Computed values

Calculations on Cs2ZrCl6(111) grown on Na3P(0001) with r2SCAN+rVV10 yield a work per unit area to separate the interface into two free surfaces of 0.283 J/m², a closest atomic contact across the interface of 2.75 Å and an interfacial dipole of 0.569 eV. With r2SCAN+rVV10, we obtain for HfB12(110) grown on GaP(110) (remark: this method failed a lab check: work of separation) a work per unit area to separate the interface into two free surfaces of 3.12 J/m². Calculations on P42/mnm CrO2(100) on P42/mnm GeO2(100) with r2SCAN+rVV10 (remark: this method failed a lab check: work of separation) yield a work per unit area to separate the interface into two free surfaces of 2.92 J/m². Calculations on BaF2(110) grown on K2S(110), lattice match 2 with r2SCAN+rVV10 yield a work per unit area to separate the interface into two free surfaces of 0.414 J/m², a closest atomic contact across the interface of 2.58 Å and an interfacial dipole of -0.961 eV.